Calculated properties

Calculations on MnPd (P4/mmm, tetragonal) with OFR2 (remark: not the ground state) yield a density of states within about 0.2 eV of the Fermi level of 0.355 states/eV per atom, a mean Fermi velocity of 6.882 10⁵ m/s, a spin polarisation near the Fermi level of -28.18 % and a largest spin moment on one atom of 4.008 μB. Measurements on MnPd (CuAuI type, P4/mmm) find an ordered moment of 4.4 μB (for Mn, 298 K, neutron diffraction).